Computed values

r2SCAN meta-GGA predicts that Ag migration by the vacancy mechanism in HfN (Fm-3m) (on Hf's site, paired with a vacancy of Hf) (remark: not checked against measurements; activation energies built on it missed their lab check) has a migration energy for three-dimensional diffusion of 3.64 eV and a maximum saddle-point energy of the dopant-moving jumps, with the lowest dopant–vacancy pair as zero of 0.53 eV. r2SCAN-D4//ωB97X-D3(BJ) predicts that the gas-phase ion-pair formation e⁻ + HfF3(NMe2) → HfF3⁺ + NMe2⁻ + e⁻ (remark: not checked against measurements) has a thermochemical reaction threshold ΔE(0 K) of 11.55 eV. PBE0-D3(BJ)//ωB97X-D3(BJ) gives the gas-phase abstraction Ru(dmbd)(CO)3 + H → Ru(CH3C(CH2)C(CH2)CH2)(CO)3 + H2 (dmbd: 2,3-dimethylbutadiene) (remark: the same calculation in ωB97M-V missed its lab check on activation energies) an enthalpy of the doublet transition state relative to the separated reactants at 298 K of 19.3 kJ mol⁻¹. harmonic transition-state theory on optB88-vdW//rev-vdW-DF2 gives the reaction Mo(C6H6)* → Mo(cyclo[CCHCHCHCHCH])* + H* on Si-terminated Mo3Si(110) (remark: the same calculation in rev-vdW-DF2 missed its lab check on barriers) a log10 of the rate constant of the forward reaction in s⁻¹ at 200 °C of -4.6, a log10 of the rate constant of the forward reaction in s⁻¹ at 300 °C of -1.6, a log10 of the rate constant of the forward reaction in s⁻¹ at 400 °C of 0.5 and a log10 of the backward rate constant in site⁻¹ s⁻¹ at 300 °C and unit coverages of 4.0.